(42-63) twin–matrix interface in TaN (structure type WC) by PBEsol + Landauer transport (remark: the same calculation in r2SCAN missed its lab check on pure metals' clean boundaries; a lower structure may exist; sensitive to the cell, as the crystal has few channels) => resistance-area product 103 fΩ m², electron reflection coefficient R (mean) 81.6 %, specific Landauer conductance (per unit area) 0.007962 ×10¹⁵ S/m²
hcp Zr (21-31) twin boundary by PBEsol + Landauer transport (remark: the same calculation in r2SCAN missed its lab check; may depend on the cell's size) => resistance-area product 2.87 fΩ m², electron reflection coefficient R (mean) 59.8 %, specific Landauer conductance (per unit area) 0.2087 ×10¹⁵ S/m²
bcc Mo(110) / ThSi2-type LaSi2(100) junction, sequence from the lowest layer up, 26:3 near-coincidence of surface cells, strains within 1.4%, 7° rotation between one crystal's close-packed rows and the next's by PBEsol + Landauer transport (remark: the same calculation in r2SCAN missed its lab check on sharp joins of pure metals; an idealized interface; a layer is distorted or partly rebuilt; a lower structure may exist) => resistance-area product 2.46 fΩ m², mean probability of electron backscattering into the lower Mo for incidence from that side 77.9 %, ⟨R⟩ from the top LaSi2 side 53.1 %, specific Landauer conductance (per unit area) 0.2667 ×10¹⁵ S/m²
Σ59 (553)[1-10] symmetric tilt grain boundary in rock-salt TiN by r²SCAN + Landauer transport (remark: this method missed its lab check on pure metals' clean boundaries; may not be converged) => resistance-area product 1.15 fΩ m², electron reflection coefficient R (mean) 60.0 %, specific Landauer conductance (per unit area) 0.5224 ×10¹⁵ S/m²
fcc Ir(111) / ~10 Å melt-quenched Ti3SiN4 / fcc Ir(111) junction, lowest-energy of 3 small samples, listed bottom to top, close-packed rows parallel, both leads aligned by r²SCAN + Landauer transport (remark: this method missed its lab check on sharp joins of pure metals; a learned potential made the glass; the film has at least partly crystallized) => resistance-area product 12.8 fΩ m², electron reflection coefficient R (mean) 96.1 %, specific Landauer conductance (per unit area) 0.07483 ×10¹⁵ S/m²
[1-10] asymmetric tilt boundary Σ3(441)/(225) in BCC Ta by LAK + Landauer transport (remark: the same calculation in r2SCAN missed its lab check; may include another fault beside the boundary; a lower structure may exist; may depend on the cell's size) => resistance-area product 1.34 fΩ m², mean reflection coefficient for electrons arriving from the (441) grain 68.5 %, mean reflection coefficient for electrons arriving from the (225) grain 68.8 %, specific Landauer conductance (per unit area) 0.5141 ×10¹⁵ S/m²
(30-32)[1-210] symmetrical tilt boundary in hexagonal close-packed hafnium by PBEsol + Landauer transport (remark: the same calculation in r2SCAN missed its lab check) => resistance-area product 2.66 fΩ m², electron reflection coefficient R (mean) 58.4 %, specific Landauer conductance (per unit area) 0.2197 ×10¹⁵ S/m²